Calculations on the reaction SiH3CH3(g) + H* → SiH2CH3* + H2(g) (exchange with a surface group; the two bonds swap partners) at a surface Ge atom on H-covered Ge(110) (1.36 nm² cell) with r2SCAN+rVV10 yield a Si-Ge distance at the transition state (a bond that the reaction forms) of 2.91 Å, a H-H distance at the transition state (a bond that the reaction forms) of 0.91 Å, a Si-H distance at the transition state (a bond that the reaction breaks) of 1.75 Å, a Ge-H distance at the transition state (a bond that the reaction breaks) of 2.17 Å and a lower bound on the transition state's imaginary frequency of 934 cm-1.